Simulation summary

According to PET-OMat-S (machine-learned potential), CdAuPdPt (space group P2/m) has a Hill shear modulus of 38.58 GPa, a Young's modulus (Voigt–Reuss–Hill average) of 106.2 GPa, a ν (Hill average) of 0.377, a vL (polycrystal) of 3.622 km s⁻¹, a S-wave velocity of the polycrystalline material of 1.610 km s⁻¹ and an elastic-constant Debye temperature TD of 210.2 K.